{"compound": "half-Heusler yttrium platinum antimonide(110) surface", "system": "t_film = 9.2 Å", "method": "PBEsol", "mean distance to the closest neighbouring atom [angstrom]": 2.736, "geometric slab thickness excluding atomic radii [angstrom]": 7.156, "min. internuclear distance [angstrom]": 2.665}
{"compound": "Zn2STe(11-20) surface", "space_group": "P3m1, trigonal", "system": "t_film = 8.1 Å", "method": "PBEsol", "mean distance to the closest neighbouring atom [angstrom]": 2.354, "geometric slab thickness excluding atomic radii [angstrom]": 6.999, "min. internuclear distance [angstrom]": 2.246}
{"compound": "MgScGaO4(11-20) surface", "space_group": "R3m, rhombohedral", "system": "t_film = 4.9 Å", "method": "PBEsol", "mean distance to the closest neighbouring atom [angstrom]": 1.930, "geometric slab thickness excluding atomic radii [angstrom]": 3.522, "min. internuclear distance [angstrom]": 1.856}
{"compound": "LaOBiTe2(110) surface", "space_group": "P4/nmm, tetragonal", "system": "t_film = 4.2 Å", "method": "r2SCAN", "mean distance to the closest neighbouring atom [angstrom]": 2.605, "geometric slab thickness excluding atomic radii [angstrom]": 5.346, "min. internuclear distance [angstrom]": 2.244}
{"compound": "SnPtS2Se2", "space_group": "Pm", "system": "sheet, 1 layer", "method": "PBE+D3(BJ)", "mean distance to the closest neighbouring atom [angstrom]": 2.477, "thickness between the outermost atoms [angstrom]": 2.936, "lattice parameter along the a axis [angstrom]": 3.685, "b-axis lattice constant [angstrom]": 6.362}
{"compound": "PbCdSSe(11-20) surface", "space_group": "R3m, rhombohedral", "system": "t_film = 4.1 Å", "method": "PBEsol", "mean distance to the closest neighbouring atom [angstrom]": 2.568, "geometric slab thickness excluding atomic radii [angstrom]": 2.268, "min. internuclear distance [angstrom]": 2.504}
{"compound": "WMoTe4", "space_group": "Cm, monoclinic", "system": "atomically thin sheet, 1L", "method": "r2SCAN+D3(BJ)", "mean distance to the closest neighbouring atom [angstrom]": 2.720, "thickness between the outermost atoms [angstrom]": 3.595, "lattice parameter along the a axis [angstrom]": 3.541, "b-axis lattice constant [angstrom]": 6.134}
{"compound": "BeZn2S2Te(010) surface", "space_group": "Imm2, orthorhombic", "system": "t_film = 7.8 Å", "method": "r2SCAN", "mean distance to the closest neighbouring atom [angstrom]": 2.267, "geometric slab thickness excluding atomic radii [angstrom]": 6.254, "min. internuclear distance [angstrom]": 2.127}
{"compound": "HfWO4(001) surface", "space_group": "P21/c, monoclinic", "system": "t_film = 10.2 Å", "method": "LDA", "mean distance to the closest neighbouring atom [angstrom]": 1.925, "geometric slab thickness excluding atomic radii [angstrom]": 9.190, "min. internuclear distance [angstrom]": 1.783}
{"compound": "B1 yttrium antimonide(001) surface", "system": "t_film = 9.2 Å", "method": "PBEsol", "mean distance to the closest neighbouring atom [angstrom]": 3.011, "geometric slab thickness excluding atomic radii [angstrom]": 6.305, "min. internuclear distance [angstrom]": 2.960}
{"compound": "silver chromium disulfide(11-20) surface", "space_group": "R3m, rhombohedral", "system": "t_film = 6.9 Å", "method": "PBEsol", "mean distance to the closest neighbouring atom [angstrom]": 2.309, "geometric slab thickness excluding atomic radii [angstrom]": 5.431, "min. internuclear distance [angstrom]": 2.243}
{"compound": "WMo2SnTe8", "space_group": "Pm", "system": "sheet, 1 layer", "method": "PBE+D3(BJ)", "mean distance to the closest neighbouring atom [angstrom]": 2.779, "thickness between the outermost atoms [angstrom]": 11.30, "lattice parameter along the a axis [angstrom]": 3.506, "b-axis lattice constant [angstrom]": 6.277}
{"compound": "alpha-titanium trichloride", "space_group": "R-3, rhombohedral", "system": "atomically thin sheet, 1L", "method": "r2SCAN+D3(BJ)", "mean distance to the closest neighbouring atom [angstrom]": 2.419, "thickness between the outermost atoms [angstrom]": 2.780, "lattice parameter along the a axis [angstrom]": 6.108}
{"compound": "NiAg", "system": "(110) thin film, thickness ≈ 8 Å, Li substituted for the outermost Ag", "method": "PBEsol", "mean distance to the closest neighbouring atom [angstrom]": 2.475, "thickness between the outermost atoms [angstrom]": 7.202, "substituent–host nearest-neighbor distance in the film [angstrom]": 2.514}
{"compound": "hafnia(001) surface", "space_group": "Pbca, orthorhombic", "system": "t_film = 10.1 Å", "method": "PBEsol", "mean distance to the closest neighbouring atom [angstrom]": 2.046, "geometric slab thickness excluding atomic radii [angstrom]": 9.318, "min. internuclear distance [angstrom]": 1.965}
{"compound": "Li2TaSbN4", "space_group": "C2/m", "system": "(010) surface, 4.6 Å film", "method": "LDA", "mean distance to the closest neighbouring atom [angstrom]": 2.022, "geometric slab thickness excluding atomic radii [angstrom]": 3.127, "min. internuclear distance [angstrom]": 1.960}
{"compound": "CdSnS2(110) surface", "space_group": "P4/mmm, tetragonal", "system": "t_film = 8.4 Å", "method": "PBEsol", "mean distance to the closest neighbouring atom [angstrom]": 2.697, "geometric slab thickness excluding atomic radii [angstrom]": 5.589, "min. internuclear distance [angstrom]": 2.608}
{"compound": "lanthanum", "system": "(10-10) thin film, thickness ≈ 10 Å, Li substituted for the outermost La", "method": "PBEsol", "mean distance to the closest neighbouring atom [angstrom]": 3.466, "thickness between the outermost atoms [angstrom]": 6.912, "substituent–host nearest-neighbor distance in the film [angstrom]": 3.471}
{"compound": "RuCo6", "space_group": "C2/m", "system": "(100) surface, 11.7 Å film", "method": "PBEsol", "mean distance to the closest neighbouring atom [angstrom]": 2.415, "geometric slab thickness excluding atomic radii [angstrom]": 10.93, "min. internuclear distance [angstrom]": 2.384}
{"compound": "face-centered cubic titanium(110) surface", "system": "t_film = 7.2 Å", "method": "PBEsol", "mean distance to the closest neighbouring atom [angstrom]": 2.774, "geometric slab thickness excluding atomic radii [angstrom]": 5.505, "min. internuclear distance [angstrom]": 2.753}
{"compound": "Al2AsP(010) surface", "space_group": "Pmc21, orthorhombic", "system": "t_film = 20.4 Å", "method": "PBEsol", "mean distance to the closest neighbouring atom [angstrom]": 2.386, "geometric slab thickness excluding atomic radii [angstrom]": 18.66, "min. internuclear distance [angstrom]": 2.361}
{"compound": "CoNi2Si6(10-10) surface", "space_group": "P-3m1, trigonal", "system": "t_film = 6.6 Å", "method": "PBE", "mean distance to the closest neighbouring atom [angstrom]": 2.301, "geometric slab thickness excluding atomic radii [angstrom]": 5.391, "min. internuclear distance [angstrom]": 2.247}
{"compound": "Ga2Cu(110) surface", "space_group": "Fm-3m, cubic", "system": "t_film = 8.1 Å", "method": "PBEsol", "mean distance to the closest neighbouring atom [angstrom]": 2.509, "geometric slab thickness excluding atomic radii [angstrom]": 6.253, "min. internuclear distance [angstrom]": 2.492}
{"compound": "LaMn2Si2(101) surface", "space_group": "I4/mmm, tetragonal", "system": "t_film = 7.4 Å", "method": "PBEsol", "mean distance to the closest neighbouring atom [angstrom]": 2.442, "geometric slab thickness excluding atomic radii [angstrom]": 6.111, "min. internuclear distance [angstrom]": 2.272}